| Formula | Symmetry | Case | Method | Result |
|---|---|---|---|---|
| zinc-blende ZnS | F-43m | Ru on Zn's site | hybrid DFT (HSE06) | distance from the Ru atom to its nearest neighbour, S (charge +2) 2.23 Å; displacement of the Ru atom from the lattice site (charge +2) 0.05 Å; distance from the Ru atom to its nearest neighbour, S (charge +1) 2.27 Å; displacement of the Ru atom from the lattice site (charge +1) 0.10 Å; distance from the Ru atom to its nearest neighbour, S (charge 0) 2.30 Å; displacement of the Ru atom from the lattice site (charge 0) 0.02 Å |
| ordered GeSe0.25S0.75 | P-1, No. 2 | Ru_{Ge}, ordered-alloy cell, site 2i, S coordination number 3, mean interatomic distance to these S atoms 2.44 Å | hybrid DFT (HSE06) | distance from the Ru atom to its nearest neighbour, S (charge 0) 2.36 Å; displacement of the Ru atom from the lattice site (charge 0) 0.94 Å; distance from the Ru atom to its nearest neighbour, S (charge -1) 2.36 Å; displacement of the Ru atom from the lattice site (charge -1) 0.92 Å; distance from the Ru atom to its nearest neighbour, S (charge -2) 2.36 Å; displacement of the Ru atom from the lattice site (charge -2) 0.95 Å |